otherwise clean Si(001)-2×1, with its top three layers of Ge, reaction H* + H* → H2(g) (recombinative desorption) at neighbouring atoms of two dimers in one row (Ge-H and Ge-H), 2.36 nm² slab cell | HSE06-D3(BJ)//r2SCAN+rVV10 (remark: not checked against measurements; a state with two lone dangling bonds may have a lower, spin-polarized form) | reaction energy (to the separated products) 0.91 eV | reaction energy (to the adsorbed products, before desorption) 1.13 eV
*Al(N(CH3)2)2I → *Al(N(CH3)2)I + *N(CH3)2 over γ-TiAl(110) (Al-terminated) | optB88-vdW//rev-vdW-DF2 (remark: this method puts whole depositions too far uphill) | reaction energy (each species adsorbed separately) 0.08 eV
the reaction SiF(CH3)2* → Si(CH3)2* + F* on Ru(0001) | rev-vdW-DF2 (remark: not checked against measurements) | reaction energy (each species adsorbed separately) 0.58 eV
reaction Ti(CH3CH(CH3)O)2* → Ti(CH3CH(CH3)O)* + CH3CH(CH3)O* on Si-terminated C49-TiSi2(021) (axes a < c < b) | RPBE//rev-vdW-DF2 (remark: this method puts whole depositions too far uphill; the surface itself rearranges) | reaction energy (each species adsorbed separately) -0.48 eV
Cu2O(100) with bridging OH at an areal density of 5.6/nm², standing in for copper's native oxide, reaction O-[C6H11]* + Hf(NMe2)4 → O-Hf(NMe2)3* + [C6H11]NMe2 (Hf(NMe2)4 = tetrakis(dimethylamido)hafnium) at a full inhibitor layer of 3-hexyne (bound by hexyne + H* → C6H11*; 2.8 per nm²), less one molecule per cell,, lateral cell area: 1.43 nm² | r2SCAN+rVV10 (remark: not checked against measurements; other bonds change too; the separated products may be too high) | reaction energy (from the separated reactants to the separated products) 0.61 eV
α-cristobalite SiO2(101) with 4.9 single silanols per nm², etch step (*O)2TiF2 + HF(g) → (*O)TiF3 + *OH (HF breaking the Ti-O back bond; once the site has reacted with 1 HF; Ti in place of the reacting Si atom; the site also has a dative bond to *OH), 1.63 nm² cell | HSE06-D3(BJ)//r2SCAN+rVV10 (remark: not checked against measurements; other bonds change too) | reaction energy (from the separated reactants to the product, at the best site found) -0.38 eV
OH-terminated amorphous Al2O3 (7.2 OH nm⁻²), reaction O-H* + MoO2Br2 → O-MoO2Br* + HBr at a full inhibitor layer of acetylacetone (enol) (bound by Hacac + OH* → C5H7O2* + H2O; 3.6 per nm²), less one molecule per cell,, lateral cell area: 1.11 nm² | HSE06-D3(BJ)//r2SCAN+rVV10 (remark: not checked against measurements; one patch of a glass that a learned potential made; the slab has a lower form) | reaction energy (from the separated reactants to the adsorbed products) -0.89 eV | reaction energy (from the separated reactants to the separated products) -0.83 eV
W (110), bare, reaction Mo(CO)6 → Mo(CO)6* (between the inhibitors) at a full inhibitor layer of 2,2,6,6-tetramethyl-3,5-heptanedione (enol) (bound by Hthd → C11H19O2* + ½ H2; 1.3 per nm²), lateral cell area: 1.48 nm² | r2SCAN+rVV10 (remark: not checked against measurements) | reaction energy (from the separated reactants to the adsorbed products) -3.92 eV
a-HfO2, reaction Hf-O + HF → Hf-F + H-O of one molecule with one Hf-O bond, one bond selected for low ETS, r = 2.08 Å, CN(attacked Hf) = 6 O, CN(leaving O) = 3 Hf, θ(Hf–O–Hf) = 106° and 147° relative to the bond | rev-vdW-DF2 on r2SCAN+rVV10 geometries (remark: the same calculation in r2SCAN+rVV10 missed its lab check on reaction energies; a learned potential made the glass; other bonds change too; the search is unsure in glasses with a metal; the molecule falls apart with no barrier; the attacked bond doesn't fully break) | reaction energy (from the free gas and the empty glass, negative if favourable) -0.83 eV
conversion of the ring species cyclo[CH2CH2CH2CH2CH2]* to cyclo[CH2CH2CH2CH2CH]* with release of H* onto Al/Co-terminated CoAl(110) | r2SCAN+rVV10//rev-vdW-DF2 (remark: not checked against measurements; the slab's lower magnetic state isn't used) | reaction energy (each species adsorbed separately) -0.30 eV
borophosphosilicate glass with three B and two P to 14 Si (modelled as Si28B6P4O75), reaction P-O + HF → P-F + H-O of one molecule with one P-O bond, at one 1.56 Å bond picked as typical, with the attacked P bonded to 4 O, and the leaving O to 1 P and 1 Si at an angle of 134° to the bond | r2SCAN on r2SCAN+rVV10 geometries (remark: the same calculation in r2SCAN+rVV10 missed its lab check on reaction energies; the glass is a bond-switching model) | reaction energy (from the free gas and the empty glass, negative if favourable) 0.52 eV
NH3* dissociation to NH2* and H* on Mo/Si-terminated t-MoSi2(110) | rev-vdW-DF2 (remark: not checked against measurements) | reaction energy (each species adsorbed separately) 0.08 eV
CH3CH2CH2* ⟶ CH3CHCH2* + H* at the Si-terminated (011) facet of PtSi (lattice constants b < a < c) | rev-vdW-DF2 (remark: not checked against measurements) | reaction energy (each species adsorbed separately) -0.15 eV
surface reaction [Mo((CH3)3CN)(N(CH3)2)]_ad → [Mo(N(CH3)2)]_ad + [(CH3)3CN]_ad on the (110) facet of Mo | rev-vdW-DF2 (remark: this method puts whole depositions too far uphill) | reaction energy (each species adsorbed separately) -0.09 eV
reaction Rh(acac)3* → Rh(CH3C(O)CHC(CH2)O)(acac)2* + H* on Si-terminated MnP-type RhSi(011) (axes b < a < c), acac: acetylacetonate | rev-vdW-DF2 (remark: this method puts whole depositions too far uphill) | reaction energy (each species adsorbed separately) -2.00 eV
scission of surface-bound CH3C(O)CC(CH3)O into surface-bound CH3C(C)O and CH3CO on Ir(111) | r2SCAN+rVV10//rev-vdW-DF2 (remark: not checked against measurements) | reaction energy (each species adsorbed separately) -0.17 eV
elementary step CH2CHNH2* → CH2CHNH* + H* at the Al/Ni-terminated (110) surface of NiAl | RPBE//rev-vdW-DF2 (remark: not checked against measurements) | reaction energy (each species adsorbed separately) 0.06 eV
the reaction Ti(CH3CH(CH3)O)3(NH)* → Ti(CH3CH(CH3)OH)(CH3CH(CH3)O)2N* on N/Ti-terminated TiN(100) | rev-vdW-DF2 (remark: this method puts whole depositions too far uphill) | reaction energy (each species adsorbed separately) 1.47 eV
reaction NH3* + O* → NH2* + OH* on the Co/Si-terminated CoSi(100) surface | optB88-vdW//rev-vdW-DF2 (remark: not checked against measurements) | reaction energy (each species adsorbed separately) -0.07 eV
loss of SiH2 from cyclo[C(CH2CH3)(SiH2)CHCHCHCH](a) to give EtCp(a) + SiH2(a) on CoSi2 (Si-terminated (111) surface) | RPBE//rev-vdW-DF2 (remark: not checked against measurements) | reaction energy (each species adsorbed separately) -0.41 eV
fluorinated wurtzite ZnO(0001), with 5.6 bridging F per nm², etch step *ZnF + HCl(g) → *ZnF-Cl + H (on 1 F) (HCl splitting its H-Cl bond), starting coordination of one O at the site: 4 Zn at 1.94, 2.01, 2.04, 2.05 Å, A_cell = 1.08 nm² | rev-vdW-DF2//r2SCAN+rVV10 (remark: not checked against measurements; the polar slab has an unscreened field) | reaction energy (from the separated reactants to the product) -1.03 eV
the reaction TaI5* + AlCl3* → AlCl3I* + TaI4* on Al-terminated Al3Ta(110) | r2SCAN+rVV10//rev-vdW-DF2 (remark: this method puts whole depositions too far uphill) | reaction energy (each species adsorbed separately) -0.17 eV
formation of Mo(NH)I* and H* from Mo(NH2)I* on the Mo/N-terminated β-Mo2N(001) slab | optB88-vdW//rev-vdW-DF2 (remark: this method puts whole depositions too far uphill; the program warned about an electronic state) | reaction energy (each species adsorbed separately) 0.07 eV
scission of surface-bound SiCl2CH3 into surface-bound CH3 and SiCl2 on Cu(111) | rev-vdW-DF2 (remark: not checked against measurements) | reaction energy (each species adsorbed separately) 0.94 eV
CNH2* → NH2* + C* on Al/Rh-terminated RhAl(110) | optB88-vdW//rev-vdW-DF2 (remark: not checked against measurements) | reaction energy (each species adsorbed separately) 0.74 eV
Al(N(CH3)2)Cl* decomposition to Al(N(CH3)2)* + Cl* on the aluminum-terminated (110) surface of Al3Ti | optB88-vdW//rev-vdW-DF2 (remark: this method puts whole depositions too far uphill) | reaction energy (each species adsorbed separately) 0.93 eV
dimerized Ge(100)-(2×1) with one terminal Ge-H bond per dimer atom, etch step (*Ge)2(*GeH)GeH + CF3(g) → (*Ge)2(*GeH)Ge• + CHF3(g) (CF3• taking H), periodic slab with a lateral area of 1.28 nm² | r2SCAN+rVV10 (remark: not checked against measurements) | reaction energy (from the separated reactants to the separated products) -1.47 eV | reaction energy (from the separated reactants to the adsorbed products, before desorption) -1.65 eV | desorption energy of the gaseous product 0.18 eV
the reaction SiH4* → SiH3* + H* on Ni/Si-terminated NiSi(010) (axes b < a < c) | r2SCAN+rVV10//rev-vdW-DF2 (remark: not checked against measurements; a pose with a barely broken bond is lower) | reaction energy (each species adsorbed separately) -0.65 eV
a-TiO2, reaction Ti-O + H2 → Ti-H + H-O of one molecule with one Ti-O bond, one bond selected for low ETS, r = 1.87 Å, CN(attacked Ti) = 5 O, CN(leaving O) = 3 Ti, θ(Ti–O–Ti) = 101° and 124° relative to the bond | PBE0-D3(BJ) on r2SCAN+rVV10 geometries (remark: the same calculation in r2SCAN+rVV10 missed its lab check on reaction energies; a learned potential made the glass; other bonds change too; the search is unsure in glasses with a metal; reducing the cations instead may be far more favourable; the attacked bond doesn't fully break) | reaction energy (from the free gas and the empty glass, negative if favourable) 0.63 eV
amorphous WO3 with 4.1 OH per nm² (a model of tungsten's native oxide), reaction BuSH → SBu* + H* (by S-H scission; BuSH = butanethiol), 1.46 nm² cell | optB88-vdW//r2SCAN+rVV10 (remark: not checked against measurements; one patch of a glass that a learned potential made) | reaction energy (from the separated reactants to the adsorbed products) -0.49 eV
β-Si3N4(0001) with surface densities of 6.0 NH2/nm² and 6.0 NH/nm², etch step (*N)2(*NH)Si(NH2) + HI(g) → (*N)2(*NH)SiI + NH3(g) (HI replacing NH2), lateral cell area of 1.50 nm² | ωB97M-V//r2SCAN+rVV10 with a CCSD(T) cluster correction (remark: not checked against measurements) | reaction energy (from the separated reactants to the separated products) -0.30 eV | reaction energy (from the separated reactants to the adsorbed products, before desorption) -0.58 eV | desorption energy of the gaseous product 0.28 eV
the reaction CH3C(CH2)NCHCNC* → CH3C(CH2)NCHC* + CN* on Ni-terminated δ-Ni2Si(100) (axes b < a < c) | r2SCAN+rVV10//rev-vdW-DF2 (remark: not checked against measurements; the surface itself rearranges) | reaction energy (each species adsorbed separately) -0.53 eV